Tl2PbSnTe4, (100)-oriented film, t_film ≈ 7 Å, surface ∥ parent {0001}_hex, Rb replacing the outermost Tl
functional: PBEsol
density of electronic states g(E) within roughly 0.2 eV on either side of the Fermi level: 0.689 states/eV per atom

Hg2SSe (P3m1), (11-20) surface, 8.7 Å film
functional: HSEsol
calculated band gap Eg: 1.57 eV

TaNbWVO8 (Pm, no. 6)
functional: PBEsol
remark: doubtful: it includes the strain energy of another functional's geometry
mixing enthalpy with respect to P2/m Nb2WVO8 and P2/m Ta2WVO8: 9.268 meV atom⁻¹

(001)-oriented B1 VC surface, film 10.3 angstroms in thickness
functional: revPBE
workfunction: 4.07 eV
expt.: VC (Fm-3m): work function 3.85 eV (298 K)